{"formula": "MgZn3S4", "sg": "P3m1", "case": "P substituting for S (site 7 of 8), 1 in 24", "xc": "r2SCAN", "total spin moment m_s of the cell [μB]": 1, "largest local spin magnetic moment μ_spin [μB]": 0.462}
{"formula": "Au₃Ba₄", "sg": "P1̄, no. 2", "case": "substitutional La impurity at the Ba site (5-fold site), 1 of 20 replaced", "xc": "BEEF-vdW", "density of states N(E) averaged over approximately E_F ± 0.4 eV [states/eV per atom]": 0.786}
{"formula": "Al₂Ga₂P₃Sb", "sg": "P3m1, no. 156", "xc": "SOGGA", "enthalpy of formation [eV per atom]": -0.28}
{"formula": "Mg2CdZnTe4", "sg": "R3m", "case": "(11-20) surface, 4.5 Å film", "xc": "r2SCAN", "electron affinity (EA) [eV]": 2.96}
{"formula": "Ga₂ZnMn₅", "sg": "I4/mmm, no. 139", "case": "(100) surface plane, 3.8-Å-thick slab", "xc": "PBEsol+DMFT", "max. long-lived d moment (PM state) [μB]": 3.370, "max. instantaneous d moment [μB]": 3.557}
{"formula": "Ni₂Co₂Ru₃", "sg": "R3̄m, no. 166", "xc": "PBEsol", "single-crystal elastic constant C13 [GPa]": 128.2, "single-crystal elastic constant C33 [GPa]": 503.6, "single-crystal elastic constant C44 [GPa]": 134.4, "largest local spin magnetic moment μ_spin [μB]": 0.944, "ν_H": 0.264, "longitudinal wave velocity of the polycrystalline aggregate [km/s]": 6.527}
{"formula": "Mo₃Ti₂", "sg": "R3̄m, no. 166", "xc": "PBEsol", "enthalpy of formation [eV per atom]": -0.16}
{"formula": "SnGe3", "sg": "I-42d", "case": "Sb substituting for Sn, 1 in 8", "xc": "MS-B86bl", "density of states N(E) averaged over approximately E_F ± 0.4 eV [states/eV per atom]": 0.147}
{"formula": "AlCoIrTi", "sg": "P4mm, no. 99", "case": "(110) surface plane, 6.4-Å-thick slab", "xc": "r2SCAN", "work function φ [eV]": 4.85}
{"formula": "SrHN", "sg": "Cmcm, no. 63", "case": "(001) surface plane, 13.6-Å-thick slab", "xc": "LDA", "remark": "doubtful: it includes the strain energy of another functional's geometry", "surface energy σ [J m-2]": 0.43}
{"formula": "NbSn₂VS₈", "sg": "P2/m, no. 10", "case": "substitutional Te impurity at the S site (site 2 of 4), 1 of 16 replaced", "xc": "PBEsol+DMFT", "max. long-lived d moment (PM state) [μB]": 1.820, "max. instantaneous d moment [μB]": 2.315}
{"formula": "BiSc₂", "sg": "P4/nmm, no. 129", "xc": "PBEsol", "volume per atom [Å³/atom]": 23.7}
{"formula": "Fe₃RuY₂", "sg": "P6₃/mmc, no. 194", "case": "substitutional Hf impurity at the Y site, 1 of 12 replaced", "xc": "PBEsol+DMFT", "max. long-lived d moment (PM state) [μB]": 1.328, "max. instantaneous d moment [μB]": 2.173}
{"formula": "SnZn₂Rh₄Si", "sg": "P4/mmm, no. 123", "xc": "r2SCAN", "density of states N(E) averaged over approximately E_F ± 0.4 eV [states/eV per atom]": 0.307}
{"formula": "1T'-tantalum ditelluride", "sg": "C2/m, no. 12", "case": "substitutional As impurity at the Te site (site 2 of 3), 1 of 18 replaced", "xc": "SOGGA", "remark": "doubtful: it includes the strain energy of another functional's geometry", "ΔE_sub [eV]": 0.47}
{"formula": "B3 magnesium telluride", "xc": "SevenNet-l3i5+D3(BJ) (machine-learned potential)", "highest phonon frequency at q = 0 for the cell used in the calculation [1/cm]": 252.1}
{"formula": "Sn₃CdSe₄", "sg": "R3̄m, no. 166", "case": "(101̄0) surface plane, 4.8-Å-thick slab", "xc": "HISS", "remark": "doubtful: the cells may differ in a second way, such as a distortion that only some of them made, so their differences needn't come from the stated change", "calculated smallest direct gap [eV]": 0.893}
{"formula": "AlCoIrV", "sg": "F4̄3m, no. 216", "case": "neutral Ir-on-Al antisite defect, 32 atoms/cell", "xc": "r2SCAN+rVV10", "density of states N(E) averaged over approximately E_F ± 0.4 eV [states/eV per atom]": 0.483, "total spin moment m_s of the cell [μB]": 17.97, "largest local spin magnetic moment μ_spin [μB]": 1.700}
{"formula": "Zn₂Cd₂Se₃Te", "sg": "Pm, no. 6", "case": "substitutional Tl impurity at the Cd site (next to 4 Se), doped with 12.5% thallium", "xc": "vdW-DF2", "total spin moment m_s of the cell [μB]": 0.926, "largest local spin magnetic moment μ_spin [μB]": 0.156}
{"formula": "FeSn₂ (iron distannide)", "sg": "Fmmm, no. 69", "case": "substitutional As impurity at the Fe site, 1 of 12 replaced", "xc": "HSE06", "ΔE_sub [eV]": 1.39}
{"formula": "Cd2SnS4", "sg": "I-4", "xc": "HSE06", "calculated E_g [eV]": 2.49}
{"formula": "Mo (molybdenum)", "case": "(001) surface slab, thickness ≈ 8 Å", "xc": "r2SCAN", "density of states N(E) averaged over approximately E_F ± 0.2 eV [states/eV per atom]": 0.812}
{"formula": "Al₄CuRh₅", "sg": "P4/mmm, no. 123", "case": "(110) surface plane, 8.4-Å-thick slab", "xc": "r2SCAN", "average distance from each atom to its closest neighbor [Å]": 2.515, "slab thickness between the outermost nuclei [Å]": 6.367, "closest atom–atom distance [Å]": 2.454}
{"formula": "luzonite (Cu₃AsS₄)", "case": "substitutional Mo impurity at the As site, 1 of 4 replaced", "xc": "r2SCAN", "ΔE_sub [eV]": -1.34}
{"formula": "VSe₂ (vanadium diselenide)", "sg": "P6₃/mmc, no. 194", "case": "neutral Se-site vacancy (site 2 of 2), 36-site supercell, μ_V at the V-rich limit", "xc": "r2SCAN+D3(BJ)-ATM", "remark": "doubtful: it includes the strain energy of another functional's geometry", "defect formation energy [eV]": -0.14}
{"formula": "Ta2MoN3", "sg": "Pmc21", "case": "neutral N vacancy (next to 5 Ta), 24-atom cell", "xc": "HISS", "density of states N(E) averaged over approximately E_F ± 0.4 eV [states/eV per atom]": 0.394}
{"formula": "Pb₂CaBr₆", "case": "substitutional Te impurity at the Br site (next to 3 Pb) in a sheet, 1 of 18 replaced", "xc": "HSE06", "remark": "doubtful", "electron affinity (EA) [eV]": 5.98}
{"formula": "NbN (niobium nitride)", "sg": "P6̄2m, no. 189", "case": "substitutional Ti impurity at the Nb site (3-fold site), 1 of 18 replaced", "xc": "OFR2", "remark": "doubtful: it includes the strain energy of another functional's geometry", "ΔE_sub [eV]": -0.89}
{"formula": "Pd₂Ca₅", "sg": "P1̄, no. 2", "case": "substitutional Ta impurity at the Ca site (4-fold site), 1 of 20 replaced", "xc": "r2SCAN", "density of states N(E) averaged over approximately E_F ± 0.4 eV [states/eV per atom]": 0.697}
{"formula": "Mo₂ZnMgO₈", "sg": "P2, no. 3", "xc": "r2SCAN", "mixing enthalpy with respect to P2/c ZnMoO₄ and P2/c MgMoO₄ [meV/atom]": -0.466}
{"formula": "Co₃Ir₂", "sg": "I4/mmm, no. 139", "case": "substitutional Pd impurity at the Ir site, 1 of 10 replaced", "xc": "r2SCAN-L", "remark": "doubtful: it includes the strain energy of another functional's geometry", "ΔE_sub [eV]": 0.29}
{"formula": "Bi₃SnAu₃", "sg": "R3̄, no. 148", "case": "(101̄1) surface plane, 13.6-Å-thick slab", "xc": "HSE12s", "density of states N(E) averaged over approximately E_F ± 0.2 eV [states/eV per atom]": 0.361}